{"compound": "WReTe4", "space_group": "P-6m2", "system": "P = 3 GPa", "method": "DFT (PBEsol)", "remark": "doubtful: the k-mesh, or the interpolation on it, may be too coarse", "density of states at the Fermi energy [states/eV per atom]": 0.670}
{"compound": "Sc3InAl2N6", "space_group": "C2", "system": "-2% uniaxial strain along [001]", "method": "DFT (r2SCAN)", "lattice constant a [Å]": 5.383, "cell parameter along the b axis [Å]": 9.335, "c lattice constant [Å]": 5.298, "volumetric mass density [g/cm3]": 5.109, "⟨dNN⟩ [Å]": 2.112, "shortest Al nearest-neighbour distance [Å]": 2.041}
{"compound": "CdPbSe2", "space_group": "R-3m", "method": "DFT (PBEsol)", "V/N [Å3/atom]": 25.3}
{"compound": "TiSi5N8", "space_group": "R-3m", "method": "GFN1-xTB (tight binding)", "C13 [GPa]": 136.7, "C33 [GPa]": 461.1, "C44 [GPa]": 150.7, "ν (Hill average)": 0.223, "speed of sound (longitudinal, polycrystalline) [km s⁻¹]": 10.67, "polycrystalline transverse sound velocity [km s⁻¹]": 6.368}